First-principles data

[DFT-r2SCAN] calcium zincate (CaZn₂(OH)₆·2H₂O): mean Bader atomic volume of calcium = 12.0 Å^3, mean Bader atomic volume of zinc = 11.6 Å^3, mean Bader atomic volume of oxygen = 17.2 Å^3, mean Bader atomic volume of hydrogen = 2.0 Å^3
[DFT-r2SCAN] Al₄Ag₄Mg₃ (space group Immm): mean Bader atomic volume of magnesium = 7.5 Å^3, mean Bader atomic volume of silver = 33.7 Å^3, mean Bader atomic volume of aluminum = 12.8 Å^3
[DFT-r2SCAN] Al₃RhSc₂ (space group R3̄m): mean Bader atomic volume of scandium = 12.0 Å^3, mean Bader atomic volume of rhodium = 30.7 Å^3, mean Bader atomic volume of aluminum = 16.0 Å^3
[DFT-r2SCAN] Zr₆C₃ON₂ (space group C2/m): mean Bader atomic volume of zirconium = 11.7 Å^3, mean Bader atomic volume of carbon = 14.2 Å^3, mean Bader atomic volume of oxygen = 12.2 Å^3, mean Bader atomic volume of nitrogen = 13.2 Å^3
[r2SCAN+rVV10] SrSAt (space group C2/m): mean Bader atomic volume of strontium = 20.1 Å^3, mean Bader atomic volume of sulfur = 30.9 Å^3, mean Bader atomic volume of astatine = 59.0 Å^3
[r2SCAN+rVV10] GaKRb₂As₂ (space group Ibam): mean Bader atomic volume of rubidium = 32.5 Å^3, mean Bader atomic volume of potassium = 22.1 Å^3, mean Bader atomic volume of gallium = 17.0 Å^3, mean Bader atomic volume of arsenic = 44.3 Å^3
[DFT-r2SCAN] H-NdBO₃: mean Bader atomic volume of neodymium = 16.0 Å^3, mean Bader atomic volume of boron = 1.6 Å^3, mean Bader atomic volume of oxygen = 14.5 Å^3
[r2SCAN+rVV10] TcHg₂TlF₆ (space group P2₁/m): mean Bader atomic volume of thallium = 30.3 Å^3, mean Bader atomic volume of mercury = 28.4 Å^3, mean Bader atomic volume of technetium = 10.5 Å^3, mean Bader atomic volume of fluorine = 15.2 Å^3
[DFT-r2SCAN] ScZn5 (space group P6/mmm): mean Bader atomic volume of scandium = 13.0 Å^3, mean Bader atomic volume of zinc = 16.1 Å^3
[DFT-r2SCAN] Sn₃InAg₄Ca₂ (space group P4̄m2): mean Bader atomic volume of calcium = 16.0 Å^3, mean Bader atomic volume of silver = 24.7 Å^3, mean Bader atomic volume of indium = 24.4 Å^3, mean Bader atomic volume of tin = 28.6 Å^3
[DFT-r2SCAN] SnIn₁₂Mg₇ (space group R3̄): mean Bader atomic volume of magnesium = 8.3 Å^3, mean Bader atomic volume of indium = 32.5 Å^3, mean Bader atomic volume of tin = 39.5 Å^3
[DFT-r2SCAN] Al₈Co₂Sm (space group Pbam): mean Bader atomic volume of samarium = 19.3 Å^3, mean Bader atomic volume of cobalt = 30.7 Å^3, mean Bader atomic volume of aluminum = 11.7 Å^3
[r2SCAN+rVV10] C₇H₅NO₄ (space group P1̄): mean Bader atomic volume of carbon = 9.7 Å^3, mean Bader atomic volume of hydrogen = 4.8 Å^3, mean Bader atomic volume of oxygen = 15.4 Å^3, mean Bader atomic volume of nitrogen = 6.4 Å^3
[DFT-r2SCAN] Rb2(O2)F2 (space group P21/c): mean Bader atomic volume of rubidium = 26.7 Å^3, mean Bader atomic volume of oxygen = 17.2 Å^3, mean Bader atomic volume of fluorine = 18.9 Å^3
[r2SCAN+U] Nb₂UK₃O₉ (space group P3̄m1): mean Bader atomic volume of potassium = 16.5 Å^3, mean Bader atomic volume of uranium = 15.0 Å^3, mean Bader atomic volume of niobium = 9.0 Å^3, mean Bader atomic volume of oxygen = 13.8 Å^3
[DFT-r2SCAN] AlZn₂Y₃ (space group P4/mmm): mean Bader atomic volume of yttrium = 17.6 Å^3, mean Bader atomic volume of zinc = 27.2 Å^3, mean Bader atomic volume of aluminum = 30.2 Å^3